Calculated properties

Crystal & Space group & Method & Result \\
\hline
MgAu$_5$Ag$_2$ & I4/mmm & vdW-DF3-opt2 & density of electronic states g(E) within roughly 0.2 eV on either side of the Fermi level 0.287 states/eV per atom \\
EuCu$_2$Al & R$\bar{3}$m & DFT-r2SCAN & polycrystalline P-wave velocity 3.988 km s⁻¹; transverse acoustic velocity v$_T$ in polycrystalline form 2.209 km s⁻¹; θ$_D$^el 270.3 K \\